Computed values

At the RPBE//rev-vdW-DF2 level, the reaction Hacac* → acac* + H* on Al/Cu-terminated θ-CuAl2(101) (Hacac: acetylacetone (enol), acac: acetylacetonate) (remark: not checked against measurements) shows a reaction energy relative to isolated adsorbed species, without coadsorbate interactions of -1.35 eV.
According to PBEsol + non-self-consistent spin-orbit coupling on rescaled r²SCAN geometries, an isolated [110] wire in vacuum, 0.47 nm in diameter, of cubic AuAl$_2$ (space group #225) (4 atoms per repeat, as Al3Au) (remark: partly reconstructed from the ideal cut) has an electronic density of states at the Fermi energy, N(E$_F$) of 0.472 states/(eV atom).
At the r2SCAN level, an O atom (bonded to 1 In, 1 Ga and 2 Zn; 3.25 Å from the defect) at interstitial H (charge -1; as H on metal; nearest metals Zn at 1.6 Å, Ga at 1.9 Å, Ga at 3.0 Å, Ga at 3.1 Å and Ga at 3.2 Å) in amorphous In-Ga-Zn oxide (In:Ga:Zn = 1:2:1) (remark: not checked against measurements; a learned potential made the glass; usually not the lowest form at this charge; without the cell's charged background, about 0.2 eV higher per unit of positive charge; with the core hole its sign may differ) shows an initial-state O 1s binding energy relative to the average for oxygen in the defect-free film of 0.33 eV and an initial-state chemical shift of the O 1s XPS binding energy from the same atom's defect-free value of 0.22 eV.
At the r2SCAN level, an O atom (bonded to 3 Ga; 3.08 Å from the defect) at interstitial H (charge -1; as H on metal; nearest metals Ga at 1.6 Å, Ga at 2.1 Å, Ga at 2.5 Å, Ga at 3.0 Å and Ga at 3.7 Å) in amorphous Ga-Zn mixed oxide with a molar Ga-to-Zn ratio of 5:1 (remark: not checked against measurements; a learned potential made the glass; usually not the lowest form at this charge; includes a lasting rearrangement of the glass; without the cell's charged background, about 0.2 eV higher per unit of positive charge; with the core hole its sign may differ) shows an initial-state O 1s binding energy relative to the average for oxygen in the defect-free film of 0.29 eV and an initial-state chemical shift of the O 1s XPS binding energy from the same atom's defect-free value of -0.11 eV.
At the r²SCAN on HSE06 geometries level, Pd$_\text{Al}$ in AlN (charge 0, spin 3/2, about C3v symmetry, nucleus: Al with 4 N at 1.88 to 1.89 Å, 3.11 Å from the atom with the most spin, mean of 3 alike) (remark: the isotropic part lacks core polarization) shows an isotropic hyperfine parameter a for ²⁷Al of -1.44 MHz and a ²⁷Al anisotropic hyperfine constant b (A∥ = a + 2b) of 0.45 MHz.
According to RPBE, phosphorus in fcc copper at the (111)/($\bar{1}$$\bar{1}$5)[1$\bar{1}$0] asymmetric tilt boundary (Σ = 9) (one solute atom per 1.00 nm²) (remark: only its sign in r2SCAN was checked against measurements) has a change in ideal work of separation per segregant atom, Rice-Wang thermodynamic model, segregant at its most favourable site on either fracture surface (negative if embrittling) of -0.58 eV.
At the DD-PBE0 on HSE06 geometries level, the (Nb$_\text{Zr}$–Sr$_\text{Zr}$) defect complex in monoclinic ZrO$_2$ (space group #14) (charge -2, spin 1/2, about C1 symmetry, nucleus: Zr with 7 O at 1.99 to 2.31 Å, 3.92 Å from the atom with the most spin) (remark: hardly checked against measurements for such a metal; the isotropic part lacks core polarization) shows an anisotropic component (A∥ − A$_{iso}$)/2 of the ⁹¹Zr hyperfine tensor of 0.78 MHz.
At the rev-vdW-DF2//r²SCAN+rVV10 level, GaN(10-10), with one F on each top Ga and one H on each top N, after adsorbing 4.1 HF per nm² (0.99 nm² cell) (remark: a rebuilt layer, which a real surface needn't reach) shows a vacuum level shift relative to the unmodified surface, referenced to the electrostatic potential deep in the slab of 0.15 eV.
According to HISS, interstitial-type H defect near the boundary of non-crystalline La$_2$O$_3$ on non-crystalline SiO$_2$ (1.6 Å into the amorphous La2O3 from interface 2, bonded to 1 La + 1 O at charge +1, bonded to 4 La at charge -1, Fermi level at the VBM of amorphous La2O3, against H2 molecules) (remark: one site in one model; includes a wider rearrangement of the stack; not converged with the cell's size; its depth differs with its charge; not checked against measurements) has a defect formation energy in charge state -1 of 3.50 eV.
At the BEEF-vdW on rescaled rev-vdW-DF2 geometries level, substitutional Rh on one Si site 2.7 Å below the Si-terminated IrSi(011) surface (axes b < a < c) (remark: the same calculation in rev-vdW-DF2 missed its lab check on pure metals; a whole plane shifted sideways, so it may depend on the slab's size; reference state: a whole plane shifted sideways, so it may depend on the slab's size) shows an energy of the impurity at this site relative to the same kind of site 4.5 Å deep (negative means more stable here) of 0.22 eV.
According to HSE06 on r²SCAN+rVV10 geometries, the polar Pca2₁ phase of Hf$_{0.5}$Zr$_{0.5}$O$_2$ with 6.25 cat.% La and 6.25 cat.% Ta ((001) film at 0% biaxial strain, one quasi-random Hf14Zr14La2Ta2O64 cell, uniform polarization reversal with oxygen crossing the cation planes, through Pbcm) (remark: not checked against measurements) has an activation barrier for ferroelectric switching of 170.6 meV per formula unit.
At the HSE06 (partly with r²SCAN force constants) + T-matrix and Boltzmann transport level, Na$_\text{i}$ in cubic diamond (C) (charge -1, no free-carrier scattering, 1e20 defects/cm³) (remark: the same calculation in r2SCAN missed its lab check on dopants that give free carriers; from a small supercell, whose images affect the defect strongly) shows a lattice thermal conductivity at 300 K with defect scattering from force-constant changes only (defect mass neglected) of 661 W/m-K.
According to PBEsol on HSE06 geometries, Be$_\text{In}$ in bixbyite In$_2$O$_3$ (space group #206) (charge 0, spin 1/2, on the In site with 6 O at a mean 2.19 Å, about C1 symmetry, nucleus: In with 6 O at 2.11 to 2.25 Å, 2.25 Å from the atom with the most spin) (remark: a lower, rearranged state exists; the isotropic part lacks core polarization) has an isotropic part of the ¹¹⁵In hyperfine interaction of -65.2 MHz and a b(¹¹⁵In) (A∥ = a + 2b) of -2.02 MHz.
According to transition-state theory on HSE06-D3(BJ)//r²SCAN+rVV10 with a ωB97M-V cluster correction, the reaction N-H* + AlH3(NMe3) → N-AlH2(NMe3)* + H2 (first ligand exchange) on NH$_2$/NH-terminated β-Si$_3$N$_4$(0001) (6.0 and 6.0 nm⁻², respectively) (1.50 nm² cell) (remark: r2SCAN+rVV10 missed its lab check on barriers) has a log_10 k(100 °C) for barrier crossing by the adsorbed reactant (k in s⁻¹) of -2.0, a log_10 k(200 °C) for barrier crossing by the adsorbed reactant (k in s⁻¹) of 1.1, a log_10 k(300 °C) for barrier crossing by the adsorbed reactant (k in s⁻¹) of 3.2 and a log_10 k(400 °C) for barrier crossing by the adsorbed reactant (k in s⁻¹) of 4.6.
According to HSE06, Ir$_\text{Ti}$ in rhombohedral ordered PbZr$_{0.5}$Ti$_{0.5}$O$_3$ (space group #160) has an Ir–O nearest-neighbour bond length for charge +1 of 1.84 angstrom, a displacement of Ir from the lattice site in charge state +1 of 0.16 angstrom, an Ir–O nearest-neighbour bond length for charge 0 of 1.98 angstrom, a displacement of Ir from the lattice site in charge state 0 of 0.15 angstrom, an Ir–O nearest-neighbour bond length for charge -1 of 2.03 angstrom and a displacement of Ir from the lattice site in charge state -1 of 0.16 angstrom.
At the r²SCAN+rVV10 level, wurtzite Al$_{0.67}$Sc$_{0.33}$N(0001) sandwiched between short-circuited Ru(0001) electrodes (8 cation planes thick, ordered alloy with zigzag chains of the rarer cation, hcp Ru strained to fit the film, abrupt single-domain model, with 1/3 N added for each outermost cation at its top interface, polarized away from the top interface) (remark: the same calculation in HSE06 missed its lab check) shows an n-type SBH (polarization away from the interface) of 2.00 eV, a Φ$_n$ (P pointing toward the interface) of 1.70 eV, a hole injection barrier at the electrode from which the polarization points away of 1.24 eV and a hole Schottky barrier height with polarization pointing toward the interface of 1.54 eV.